DFT results

Calculations on a Cu dopant on an Ir site (Cu_Ir) in Ir₃Sc₃Ge₂Si (P31m, no. 157) (site fraction 1/9) with optB86b-vdW yield an electronic DOS in a window of about ±0.4 eV centered on the Fermi energy of 0.392 states/eV per atom.
Calculations on a Se dopant on a Cl site (Se_Cl) in a sheet of TlRuOCl₄ (site fraction 1/16) with HISS yield an electronic DOS in a window of about ±0.4 eV centered on the Fermi energy of 0.189 states/eV per atom.
With r²SCAN, we obtain for a neutral vacant Pd site (Va_Pd) (site 1 of 5) in AuPd₁₄Nb (P4/mmm, no. 123) (supercell size: 32 atoms) an electronic DOS in a window of about ±0.4 eV centered on the Fermi energy of 1.036 states/eV per atom.
Calculations on Ni₂VTe₃ (P2₁/m, no. 11) with r2SCAN+D3(BJ) yield an electronic DOS in a window of about ±0.4 eV centered on the Fermi energy of 0.594 states/eV per atom.
With r2SCAN+rVV10, we obtain for Pt substituting for Pd in Sc3Pd2Zn7 (C2/m) (1 in 6) an electronic DOS in a window of about ±0.4 eV centered on the Fermi energy of 0.683 states/eV per atom.
With r²SCAN, we obtain for O substituting for N in Mn7PdN2 (P4/mmm) (1 in 8) an electronic DOS in a window of about ±0.4 eV centered on the Fermi energy of 0.774 states/eV per atom, a spin polarization near the Fermi level of 29.59 %, a net spin magnetic moment per cell of 81.87 μB and a maximum atom-resolved spin moment of 3.507 μB.
Calculations on BiAg₅Te₆ (C2/m, no. 12) with r²SCAN yield an electronic DOS in a window of about ±0.4 eV centered on the Fermi energy of 0.508 states/eV per atom.
Calculations on Sc4Co3Zn (P4/mmm) with GGA-PBEsol yield an electronic DOS in a window of about ±0.4 eV centered on the Fermi energy of 0.565 states/eV per atom, a spin polarization near the Fermi level of 1.70 % and a maximum atom-resolved spin moment of 0.423 μB.
Calculations on W₃NbS₂Se₆ (Imm2, no. 44) with rev-vdW-DF2 yield an electronic DOS in a window of about ±0.4 eV centered on the Fermi energy of 0.347 states/eV per atom.
Calculations on Al₃Zn₄AuLa₂ (P4̄m2, no. 115) with HSE12s yield an electronic DOS in a window of about ±0.4 eV centered on the Fermi energy of 0.400 states/eV per atom.
With r2SCAN+rVV10, we obtain for neutral Ta on the W site (Ta_W) in Mo₃WTaN₅ (P3m1, no. 156) (supercell size: 40 atoms) an electronic DOS in a window of about ±0.4 eV centered on the Fermi energy of 0.435 states/eV per atom.
With HSE, we obtain for a Mn dopant on a Ti site (Mn_Ti) in AlGaTi (I4₁/amd, no. 141) (site fraction 1/8) an electronic DOS in a window of about ±0.4 eV centered on the Fermi energy of 0.312 states/eV per atom, a spin polarization near the Fermi level of -0.24 %, a net spin magnetic moment per cell of 3.716 μB and a maximum atom-resolved spin moment of 4.003 μB.
Calculations on neutral interstitial Hf (Hfᵢ) in MoHf₅Si₄ (P4/m, no. 83) (supercell size: 30 atoms) with optB88-vdW yield an electronic DOS in a window of about ±0.4 eV centered on the Fermi energy of 0.513 states/eV per atom.
Calculations on a Ta dopant on a vanadium site (Ta_V) (9-fold site) in AlV₃ (P4/mmm, no. 123) (dopant: Ta, 4.17%) with mTASK yield an electronic DOS in a window of about ±0.4 eV centered on the Fermi energy of 0.719 states/eV per atom.
Calculations on PtZr₂Ge₂ (C2/m, no. 12) with vdW-DF3-opt2 yield an electronic DOS in a window of about ±0.4 eV centered on the Fermi energy of 0.480 states/eV per atom.
With HSE, we obtain for a C dopant on a B site (C_B) in Pt₃CaB (P6̄m2, no. 187) (site fraction 1/6) an electronic DOS in a window of about ±0.4 eV centered on the Fermi energy of 0.174 states/eV per atom.
Calculations on a Si dopant on an As site (Si_As) in U₂AsN₂ (P3̄m1, no. 164) (dopant: Si, 16.7%) with AM05 yield an electronic DOS in a window of about ±0.4 eV centered on the Fermi energy of 1.700 states/eV per atom, a spin polarization near the Fermi level of 49.58 %, a net spin magnetic moment per cell of 14.22 μB and a maximum atom-resolved spin moment of 1.229 μB.
Calculations on neutral Sc on the Y site (Sc_Y) in Sc₂Y₂O (P4/mmm, no. 123) (supercell size: 30 atoms) with r2SCAN+rVV10 yield an electronic DOS in a window of about ±0.4 eV centered on the Fermi energy of 1.074 states/eV per atom.
Calculations on neutral Mg on the Sr site (Mg_Sr) in ZnMg₄Sr (Pmma, no. 51) (supercell size: 48 atoms) with GGA-PBEsol yield an electronic DOS in a window of about ±0.4 eV centered on the Fermi energy of 0.480 states/eV per atom.
Calculations on Ru₄GeSi₃ (P4/mmm, no. 123) with HSE yield an electronic DOS in a window of about ±0.4 eV centered on the Fermi energy of 0.105 states/eV per atom.
With optB88-vdW, we obtain for a neutral Se vacancy (site 5 of 5) in NbW3S3Se5 (Cm) (24-atom cell) an electronic DOS in a window of about ±0.4 eV centered on the Fermi energy of 0.198 states/eV per atom.
Calculations on a Co dopant on a Fe site (Co_Fe) in NiIr₃Fe₄ (C2/m, no. 12) (site fraction 1/16) with GGA-PBEsol (remark: not the ground state) yield an electronic DOS in a window of about ±0.4 eV centered on the Fermi energy of 1.269 states/eV per atom, a spin polarization near the Fermi level of 9.47 %, a net spin magnetic moment per cell of 35.37 μB and a maximum atom-resolved spin moment of 2.231 μB.
With AM05, we obtain for Al₇Mg₂Ba₃ (C2/m, no. 12) an electronic DOS in a window of about ±0.4 eV centered on the Fermi energy of 0.448 states/eV per atom.
With GGA-PBEsol, we obtain for Ni₂Gd (Fd3̄m, no. 227) an electronic DOS in a window of about ±0.4 eV centered on the Fermi energy of 0.699 states/eV per atom, a spin polarization near the Fermi level of -2.79 % and a maximum atom-resolved spin moment of 6.984 μB.